r²SCAN+rVV10 run on Si(100) 2×1 with both atoms of every dimer bearing one Cl, etch step Cl(g) → Cl (on its neighbour Si), with none of the surface's bonds parted (the first reaction of Cl• near the Si-Si back bond of (*O)(*Si)(*SiCl)SiCl; O inserted in one of its back bonds), 1.18 nm² supercell (remark: its electronic state is in doubt; the etchant has already bound at the start; the saddle may be that of another motion) finished: r(Si-Cl) at the TS, bond formed = 2.51 Å, lower bound on the imaginary frequency of the transition state = 145 1/cm
r²SCAN+rVV10 run on α-cristobalite SiO₂(101) with 4.9 NH₂ per 100 Å², etch step (*O)3SiF + HCl(g) → (*O)2SiClF + *OH (HCl breaking the Si-O back bond), cell area 1.63 nm² (remark: the surface is metastable, as it has a lower form) finished: Si-Cl distance at the transition state (a bond that the reaction forms) = 2.21 Å, O-H distance at the transition state (a bond that the reaction forms) = 0.98 Å, scissile Cl–H bond length in the transition structure = 2.21 Å, scissile Si–O bond length in the transition structure = 1.93 Å